DFT results

Q: What does r2SCAN give for monoclinic BaLu₂F₈ (space group C2/m)?
A: The V_zz(Ba) is 3.06 ×10²¹ V/m², the asymmetry parameter η of the Ba EFG tensor is 0.42, the unsigned quadrupole coupling constant (QCC) of Ba is 17.5 MHz, the Ba NQR frequency ν_NQR (highest line) is 8.99 MHz, the V_zz(Lu) is 8.34 ×10²¹ V/m² and the asymmetry parameter η of the Lu EFG tensor is 0.00.

Q: What does r2SCAN give for kagome LuV₆Sn₆?
A: The V_zz(Lu) is -4.69 ×10²¹ V/m², the asymmetry parameter η of the Lu EFG tensor is 0.00, the unsigned quadrupole coupling constant (QCC) of Lu is 396 MHz, the Lu NQR frequency ν_NQR (highest line) is 84.9 MHz, the V_zz(V) is -6.14 ×10²¹ V/m² and the asymmetry parameter η of the V EFG tensor is 0.93.

Q: What does r2SCAN give for tetragonal YZr₂Ir₃ (space group P4/mmm)?
A: The V_zz(Y) is -6.77 ×10²¹ V/m², the asymmetry parameter η of the Y EFG tensor is 0.00, the V_zz(Zr) is 0.70 ×10²¹ V/m², the asymmetry parameter η of the Zr EFG tensor is 0.00, the unsigned quadrupole coupling constant (QCC) of Zr is 2.96 MHz and the Zr NQR frequency ν_NQR (highest line) is 0.889 MHz.

Q: What does r2SCAN give for KFeIrP2 (space group I-4m2)?
A: The V_zz(P) is 2.80 ×10²¹ V/m² and the asymmetry parameter η of the P EFG tensor is 0.08.

Q: What does r2SCAN+U give for hexagonal Co₃TeO₈ (space group P6₃mc)?
A: The V_zz(Co) is 3.86 ×10²¹ V/m², the asymmetry parameter η of the Co EFG tensor is 0.91, the unsigned quadrupole coupling constant (QCC) of Co is 39.2 MHz, the Co NQR frequency ν_NQR (highest line) is 7.65 MHz, the V_zz(Te) is -7.16 ×10²¹ V/m² and the asymmetry parameter η of the Te EFG tensor is 0.00.

Q: What does r2SCAN give for tetragonal TaNb₆W (space group P4/mmm)?
A: The V_zz(Ta) is 0.05 ×10²¹ V/m², the asymmetry parameter η of the Ta EFG tensor is 0.00, the unsigned quadrupole coupling constant (QCC) of Ta is 4.19 MHz and the Ta NQR frequency ν_NQR (highest line) is 0.898 MHz.

Task: estimate the r2SCAN+rVV10 result for triclinic C₁₀H₁₅N₃OS (space group P1̄).
Answer: V_zz(O) -13.6 ×10²¹ V/m², asymmetry parameter η of the O EFG tensor 0.57, unsigned quadrupole coupling constant (QCC) of O 8.42 MHz, O NQR frequency ν_NQR (highest line) 2.39 MHz, V_zz(S) -22.1 ×10²¹ V/m² and asymmetry parameter η of the S EFG tensor 0.77

Task: estimate the r2SCAN result for triclinic MgNi₂Pd₈ (space group P1̄).
Answer: V_zz(Mg) 0.17 ×10²¹ V/m², asymmetry parameter η of the Mg EFG tensor 0.28, unsigned quadrupole coupling constant (QCC) of Mg 0.835 MHz, Mg NQR frequency ν_NQR (highest line) 0.247 MHz, V_zz(Ni) 1.69 ×10²¹ V/m² and asymmetry parameter η of the Ni EFG tensor 0.77